DFT results

MnZrO3 (R3c) by r2SCAN+U → maximum atomic magnetic moment μ_max 4.17 Bohr magnetons, saturation magnetization 0.00 T, lowest energy among non-FM spin configurations, referenced to FM -28 meV per magnetic atom
hexagonal K3Bi (P63/mmc) by r2SCAN+rVV10 → mass density 3.07 g/cc, signed distance to the hull of all other phases (positive above) -108 meV/atom, crystal binding energy relative to isolated atoms 1.84 eV per atom; vs measured: density 2.98 g/cm³ (hexagonal, calculated (X-ray) density)
CrSbO4 (Cmmm), temperature: 300 by Boltzmann equation in the hybrid HSE06 (remark: without scattering by spins) → average κL at 300 K (HSE06, BTE) 54.89 W m-1 K-1, min. principal κL (300 K, BTE, HSE06) 35.78 W m-1 K-1, κL,max/κL,min at 300 K (HSE06, BTE) 2.23
Y3Ni4Ga4 (Immm) by r2SCAN, for the best-conducting or the mean polarisation (remark: above a zero of ε1 at 3.87 eV that is too damped to count) → energy of the lowest-lying plasmon mode for the most conducting or the mean polarization 14.41 eV
Rb2Ta4O11 (R-3c) by r2SCANh, of the electrons alone, at long wavelengths → optical anisotropy Δn 0.077, refractive index (RI) 2.175
SrCaCd4 (P6/mmm) by r²SCAN → magnetic moment per atom 0.0 μ_B/atom
CeTh3O8 (R-3m) by Boltzmann equation in r2SCAN → relative coherence contribution to the lattice thermal conductivity at 300 K (BTE, r2SCAN) 8.66 %, ratio of maximum to minimum directional lattice thermal conductivity at 300 K from the Boltzmann transport equation with the r2SCAN functional 1.12, 300 K lattice thermal conductivity (LTC) in the lowest-κ direction from r2SCAN Boltzmann transport calculations 9.32 W m-1 K-1, average relative linewidth ⟨Γ/ω⟩ at 300 K from the r2SCAN phonon Boltzmann equation 2.17 %, orientation-averaged phonon thermal conductivity at 300 K from r²SCAN Boltzmann transport calculations 10.08 W m-1 K-1, isotropically averaged lattice contribution to the thermal conductivity for a crystallite size of 20 nm at 300 K (DFT, r2SCAN) 5.19 W m-1 K-1
Cu2CdGeTeS3 (Cm) by r²SCAN → formation energy from the elements -0.4 eV per atom
Ni2Mn3O8 (C2/m) by HSE → highest Γ-point phonon frequency without LO–TO splitting (HSE06) 737 cm^-1, IR intensity of the strongest mode (HSE06) 2719 km/mol per formula unit, ΣI_IR/V (all modes, HSE06) 89.27 km/mol per Å³, HSE06-calculated ratio of the strongest infrared line's strength to the summed strength of all lines 24 %, HSE06 frequency of the most intense IR mode 468 cm^-1
SrSbO2Cl (Cmcm) by r2SCAN+rVV10 → energy separation to the next band at the valence band maximum 1.29 eV, smallest energy separation to the next band among states near the valence band maximum 1.05 eV, depth of the highest opposite-spin valence state below the valence band maximum 0.00 eV
Sc4Hf3O12 (P-1) by r²SCAN → atomic volume 12 Å3/atom
MnFeGa (Pnma) by r²SCAN → mass density 7.57 g/cc, signed distance to the hull of all other phases (positive above) 12 meV/atom, crystal binding energy relative to isolated atoms 3.73 eV per atom, N(EF) 0.40 per eV per atom
Cd3O(OH)4 (P-3m1) by r2SCAN, of the electrons alone, at long wavelengths → optical anisotropy Δn 0.200, refractive index (RI) 1.917
Pd3Bi2S2 (I213) by r²SCAN → width of the energy window where the principal components of Re ε differ in sign 0.00 eV, CIELAB chroma 1, lightness L* 75.7, redness (a*) 1, CIE b* 0.0, minimum plasma energy over polarizations 3.38 eV
LuCu4In (F-43m) by r²SCAN → transport spin polarization (negative if minority spins dominate) 0.00 %, smallest principal value of the plasma frequency tensor 2.01 eV, maximum directional plasma frequency ωp,max 2.01 eV, ρλ figure of merit 70.8 10⁻¹⁶ Ω m², ρ0λ along the optimal transport axis 70.8 10⁻¹⁶ Ω m², resistivity scaling figure of merit ρ0 × λ (worst axis) 70.8 10⁻¹⁶ Ω m²
Pt2AgGa (P4/mmm) by r²SCAN → mass density 15.35 g/cc, signed distance to the hull of all other phases (positive above) 85 meV/atom, crystal binding energy relative to isolated atoms 4.62 eV per atom, N(EF) 0.17 per eV per atom
(101) ZrTi2Sb surface (Cmcm) by r²SCAN → work function 3.6 eV
AuScO2 (P63/mmc), temperature: 300, mass of: Au, mass: 63.5 by Boltzmann equation in r2SCAN, with Au's mass set to 63.5 → average lattice thermal conductivity at 300 K (BTE, r2SCAN) with the atomic mass of one element changed 22.61 W m-1 K-1, phonon thermal conductivity κph in the highest-κ direction at 300 K, from the Boltzmann equation with r2SCAN and a modified mass for one element 33.16 W m-1 K-1, lattice thermal conductivity along the least conductive direction at 300 K (BTE, r2SCAN, one element's atomic mass modified) 17.33 W m-1 K-1, lattice thermal conductivity anisotropy κ_max/κ_min at 300 K with one element's mass changed (BTE, r2SCAN) 1.91, κ_lat (avg., isotopically pure, 300 K, r2SCAN-BTE, mass of one element modified) 22.62 W m-1 K-1, mean relative phonon linewidth at 300 K (BTE, r2SCAN, one element's mass changed) 1.45 %
Li3Mn2Cl8 (P2/c) by r2SCAN+U+rVV10 → shear modulus of elasticity 12 GPa, Young's modulus 31 GPa
Zr2Ni2Cu (Immm) by r²SCAN → magnetic moment per atom 0.0 μ_B/atom
Ca5Ga2As6 (Pbam) by r²SCAN → magnetic moment per atom 0.0 μ_B/atom
Cu2BeSnTe4 (I-4) by strained cells' levels (r2SCAN, without spin-orbit coupling) → deformation potential constant for holes 2.1 eV
RbDy2Cl7 (Pnma) by HSE (remark: 4f levels left out) → calculated E_gap 5.8 eV
As2Te2Se (R-3m) by HSE06+D3 → calculated E_gap 0.7 eV; vs measured: As2Te2Se (amorphous): optical gap 0.89 eV (optical absorption edge)